{"formula": "wurtzite AlN", "sg": "P63mc", "case": "Y on Al's site next to Zn on Al's site, charge -1", "xc": "r2SCAN", "remark": "such values missed their lab check, which had only other elements", "initial-state ΔBE(Al 2p) vs. defect-free crystal (single atom at r = 2.7 Å from defect center) [eV]": -0.74, "initial-state ΔBE(Al 2p) vs. defect-free crystal (single atom at r = 3.4 Å from defect center) [eV]": -0.56, "initial-state ΔBE(Al 2p) vs. defect-free crystal (single atom at r = 3.8 Å from defect center) [eV]": -0.49, "Al 2p ΔBE (initial state, defective minus perfect crystal, 2-atom average at 4.1 Å from the defect center) [eV]": -0.57, "Al 2p ΔBE (initial state, defective minus perfect crystal, 2-atom average at 4.4 Å from the defect center) [eV]": -0.57}